W (Im-3m), Ru on W's site at the 1/2⟨111⟩ edge dislocation, Burgers vector 1/2⟨111⟩, line along ⟨112⟩, glide plane (110), one defect per 7.7 Å of line | RPBE on PBEsol geometries (remark: the same calculation in r2SCAN missed its lab check) | segregation energy to the dislocation, sign chosen so that positive means attraction: 1.21 eV